First-principles data

Within r2SCAN+rVV10, Cs₂MnPo₂ in No. 72 is found to have a separation of the two highest valence bands in the VBM spin channel of 0.04 eV.
AlIrPtZn in No. 99 was studied in r2SCAN, where its minimum iridium–aluminum bond distance d_min equals 2.57 Å, its minimum iridium–zinc bond distance d_min equals 2.63 Å and its minimum platinum–aluminum bond distance d_min equals 2.63 Å.
Within r2SCAN, In₂Mg₈Ni in No. 71 is found to have a ρλ along the worst axis of 15.3 ×10⁻¹⁶ Ω m².
Within r2SCAN+rVV10, BiLa₂Sb in No. 166 is found to have a mean atoms-in-molecules (AIM) basin volume for La of 24.8 Å^3, a mean atoms-in-molecules (AIM) basin volume for Bi of 47.0 Å^3 and a mean atoms-in-molecules (AIM) basin volume for Sb of 45.6 Å^3.
MgMoO₄Zn in No. 74 was studied in HSE06, where its computed minimum direct band gap equals 1.87 eV.
TiPd14In in P4/mmm was studied in r2SCAN, where its reflectance at 450 nm equals 64 %, its reflectance at 550 nm equals 67 %, its reflectance at 633 nm equals 70 % and its reflectance at 650 nm equals 70 %.
Within r2SCAN, LaZrSn in P4/nmm is found to have a ρλ along the worst axis of 79.3 ×10⁻¹⁶ Ω m² and a transport spin polarization of -4 %.
TiMnAu4 in P4/mmm was studied in r2SCAN, where its absorption cross section per unit volume of a small sphere in water from 400 to 700 nm equals 14 μm²/μm³ and its absorption cross section per unit volume of a small sphere in water from 700 to 1350 nm equals 5.8 μm²/μm³.
S₃SeSnSr₂ in No. 40 was studied in r2SCAN+rVV10, where its B/G equals 2.12, its compressional wave velocity equals 3.71 km/s, its shear wave velocity equals 2.00 km/s, its Debye velocity equals 2.23 km/s, its θ_Debye equals 219 K and its amorphous limit of the lattice thermal conductivity equals 0.47 W/m·K.
Within r2SCAN, IrLaMg in No. 189 is found to have a La 5d projected DOS at the Fermi level (states/eV per La atom) of 0.77, a La 4f projected DOS at the Fermi level (states/eV per La atom) of 0.070 and an Ir 5d projected DOS at the Fermi level (states/eV per Ir atom) of 0.26.
C₁₄H₁₂N₂S₄ in No. 14 was studied in r2SCAN+rVV10 shifted to the HSE06 gap, where its photon energy at which the direct absorption coefficient reaches 1 μm⁻¹ equals 4.14 eV, its computed excess of the optical onset over the energy gap equals 0.00 eV, its photon energy at which the direct absorption coefficient reaches 10 μm⁻¹ equals 4.18 eV, its α_direct at λ = 589 nm equals 0.00 per μm and its η_max of an ideal 0.5 μm thick solar cell (direct transitions only) equals 0.0 %.
BLi₃O₈P₂ in No. 2 was studied in r2SCAN, where its stiffness matrix element C44 equals 46.2 GPa, its stiffness matrix element C55 equals 39.0 GPa, its stiffness matrix element C66 equals 46.9 GPa, its stiffness matrix element C14 equals -1.6 GPa, its stiffness matrix element C15 equals -0.1 GPa and its stiffness matrix element C16 equals 1.3 GPa.
CuI₆Ru in No. 12 was studied in r2SCAN+U+rVV10, where its mean atoms-in-molecules (AIM) basin volume for Cu equals 12.5 Å^3, its mean atoms-in-molecules (AIM) basin volume for Ru equals 15.8 Å^3 and its mean atoms-in-molecules (AIM) basin volume for I equals 38.2 Å^3.
Within r2SCAN, CsCl-type OsTi is found to have a mean Bader effective charge QB of Ti of 1.53 e and a mean Bader effective charge QB of Os of -1.53 e.
Li5SbS4 in Immm was studied in HSE06, where its computed band-gap energy equals 1.89 eV.
Within r2SCAN, F₈Hg₂PbSr in No. 119 is found to have an electron effective mass m* of 2.20 m₀.